With r2SCAN meta-GGA, we obtain for He at a vacancy trap on the Cu sublattice of CuAl2 (I4/mcm) (He coordination: 10 Al + 3 Cu, one Al relocated (Al site → Cu site)) a shortest helium-aluminum distance of 2.51 Å, a shortest helium-copper distance of 2.79 Å and a He–vacancy distance (vacancy on the nearest ideal Al site) of 0.53 Å.
Calculations on the gas-phase dissociation AlMe2(OSiH3) → AlMe2 + SiH3O with r2SCAN-D4//ωB97X-D3(BJ) (remark: not checked against measurements) yield a bond dissociation energy at 0 K of 5.64 eV.
With optB88-vdW//rev-vdW-DF2, we obtain for the reaction CH3CH2C(O)CHCCHC* + O* → CH3CH2C(O)CHCCC* + OH* on Ir(211) (remark: the same calculation in rev-vdW-DF2 missed its lab check) an activation energy E_a (reference: reactants adsorbed separately) of 2.15 eV.
Calculations on an N atom (in C8H23HfN4; bonded to 2 C and Hf, and to W of the surface; one of 3 alike) of reacted Hf(NMe2)4 (split into C8H23HfN4 (on W) and H (on W)) on clean W(110) (θ = 0.88 nm⁻²) with r2SCAN ΔSCF on r2SCAN+rVV10 geometries (remark: its lab check passed, but had no case like this; other products may be lower) yield an E_B(N 1s) (E_F = 0, calibrated to one experimental line) of 398.82 eV.
Calculations on an unsupported (111) film with a thickness of 1.07 nm, made of NiAl (Pm-3m) (13 atomic layers thick, Al-terminated top and bottom, top side covered with 7.1 ordered O adatoms per nm², current in the [1-21] direction at 300 K) with r2SCAN meta-GGA (remark: not checked against measurements) yield a ballistic conductance per width G/W at -0.2 eV relative to the Fermi level of 6.72 G₀/nm, a ballistic conductance per width G/W at -0.1 eV relative to the Fermi level of 7.39 G₀/nm, a ballistic conductance per width G/W at +0.1 eV relative to the Fermi level of 6.60 G₀/nm and a ballistic conductance per width G/W at +0.2 eV relative to the Fermi level of 6.79 G₀/nm.
Calculations on the gas-phase dissociation BF(NH2) → B(NH2) + F with PBE0-D3(BJ)//ωB97X-D3(BJ) (remark: not checked against measurements) yield a bond dissociation energy at 0 K of 5.76 eV.
Calculations on a free pair of neutral chlorine and thallium atoms (ΔE = E_pair − ΣE_atom, lowest electronic state identified) with scalar-relativistic LDA (remark: not checked against measurements) yield an energy relative to the separated atoms at R = 0.3 Å of 8017.2 eV, an energy relative to the separated atoms at R = 0.35 Å of 5407.4 eV, an energy relative to the separated atoms at R = 0.4 Å of 3758.0 eV, an energy relative to the separated atoms at R = 0.45 Å of 2671.0 eV, an energy relative to the separated atoms at R = 0.5 Å of 1945.3 eV and an energy relative to the separated atoms at R = 0.6 Å of 1102.1 eV.
Calculations on a free-standing (011) film of 8 cation layers cut from monoclinic (P21/c) HfO2 (with 3 × (O replaced by 2 F) on each face per 37 Å² cell) with r2SCAN+rVV10 (remark: not checked against measurements) yield a surface stress f along the 5.09 Å cell axis (f > 0 for tension) of 0.48 N/m, a transverse surface stress (90° to the 5.09 Å cell axis, tensile > 0) of 0.11 N/m and an unsigned shear surface stress along the cell's 5.09 Å side of 1.42 N/m.